Computed values

1. trigonal Pb3Au2Zn2P4 (P-3m1): HSE06 near-Fermi-level density of states (DOS, window half-width ≈ 0.4 eV) 0.146 states/eV per atom
2. tetragonal NpNi2Si2 (I4/mmm), +2.25% biaxial strain parallel to (110), zero out-of-plane strain: PBEsol near-Fermi-level density of states (DOS, window half-width ≈ 0.4 eV) 1.734 states/eV per atom
3. trigonal NbMoSiC3 (P3m1), P3m1 configuration, 14% heteroatomic pairs: TM near-Fermi-level density of states (DOS, window half-width ≈ 0.4 eV) 0.356 states/eV per atom
4. orthorhombic Ni2AlIn (Pmma): BEEF-vdW near-Fermi-level density of states (DOS, window half-width ≈ 0.4 eV) 0.473 states/eV per atom
5. rhombohedral Pb4Si3 (R3m): LDA near-Fermi-level density of states (DOS, window half-width ≈ 0.4 eV) 0.308 states/eV per atom
6. Ga2AlN2P (P63mc), -4.5% uniaxial strain along [1-100]: M11-L near-Fermi-level density of states (DOS, window half-width ≈ 0.4 eV) 0.052 states/eV per atom
7. cubic CaIn5O8 (F-43m), under an applied pressure of 10 GPa: PBEsol near-Fermi-level density of states (DOS, window half-width ≈ 0.4 eV) 0.081 states/eV per atom
8. triclinic AgAu5Sn4Sb4 (P-1): PBEsol near-Fermi-level density of states (DOS, window half-width ≈ 0.4 eV) 0.402 states/eV per atom
9. trigonal Sn4SSe6Te (P3m1): OFR2 near-Fermi-level density of states (DOS, window half-width ≈ 0.4 eV) 0.147 states/eV per atom
10. Cu3CdHfO6 (R3m): r2SCAN near-Fermi-level density of states (DOS, window half-width ≈ 0.4 eV) 0.533 states/eV per atom, spin polarization ratio near the Fermi energy -66.58 %, maximum site-projected spin moment 0.689 μB
11. TiAg (Imma): rev-vdW-DF2 near-Fermi-level density of states (DOS, window half-width ≈ 0.4 eV) 1.427 states/eV per atom, spin polarization ratio near the Fermi energy -0.49 %, maximum site-projected spin moment 0.356 μB
12. cubic FeNbF6 (Fm-3m), moments aligned ferromagnetically: vdW-DF2 near-Fermi-level density of states (DOS, window half-width ≈ 0.4 eV) 0.599 states/eV per atom, spin polarization ratio near the Fermi energy -96.39 %, maximum site-projected spin moment 3.582 μB